compound, symmetry, case, theory, result
Pb2Se5, P1, interstitial K, "r2SCAN+rVV10, against HSE06's band edges", "donor ionization energy ΔED from the conduction band edge 0.51 eV; defect acceptor level above the valence band edge 0.20 eV; trap depth of the deepest defect level, relative to the nearest band edge 0.20 eV"
rhombohedral lanthanum aluminum oxide, "R3̄c, rhombohedral", Na interstitial, "r2SCAN, against HSE06's band edges", "donor ionization energy ΔED from the conduction band edge 0.60 eV; trap depth of the deepest defect level, relative to the nearest band edge 0.60 eV"
trigonal Ca₃Mg₂Cu₂P₄, "P3̄m1, trigonal", Zn interstitial, "r2SCAN, against HSE06's band edges", "donor ionization energy ΔED from the conduction band edge 0.73 eV; trap depth of the deepest defect level, relative to the nearest band edge 0.23 eV"
Al2Mo3O12, Pbcn, Ti on Al's site, "r2SCAN, against HSE06's band edges", "donor ionization energy ΔED from the conduction band edge 1.66 eV; defect acceptor level above the valence band edge 4.64 eV; trap depth of the deepest defect level, relative to the nearest band edge 1.66 eV"
rhombohedral ordered MgTe₀.₅Se₀.₅, "R3m, rhombohedral", Sb incorporated on the Te sublattice, "r2SCAN+rVV10, against HSE06's band edges", "donor ionization energy ΔED from the conduction band edge 2.12 eV; defect acceptor level above the valence band edge 1.28 eV; trap depth of the deepest defect level, relative to the nearest band edge 1.28 eV; defect luminescence band maximum 0.91 eV; classical energy barrier to non-radiative capture at the defect 0.46 eV"
cinnabar (mercury(II) sulfide), -, Cu incorporated on the Hg sublattice, "r2SCAN+rVV10, against HSE06's band edges", "donor ionization energy ΔED from the conduction band edge 2.05 eV; defect acceptor level above the valence band edge 1.09 eV; trap depth of the deepest defect level, relative to the nearest band edge 1.09 eV"
keatite silicon(IV) oxide, -, Fe incorporated on the Si sublattice, "r2SCAN, against HSE06's band edges", "donor ionization energy ΔED from the conduction band edge 6.64 eV; defect acceptor level above the valence band edge 2.75 eV; trap depth of the deepest defect level, relative to the nearest band edge 2.75 eV"
Zr2ON2, C2/m, interstitial S, "r2SCAN, against HSE06's band edges", "donor ionization energy ΔED from the conduction band edge 0.80 eV; defect acceptor level above the valence band edge 2.09 eV; trap depth of the deepest defect level, relative to the nearest band edge 1.38 eV"